When WMo (Cmmm) (at 6 GPa) is calculated with GGA-PBE (remark: doubtful: it includes the strain energy of another functional's geometry), the enthalpy per atom referenced to the CuPt-type polymorph is -418.7 meV atom⁻¹.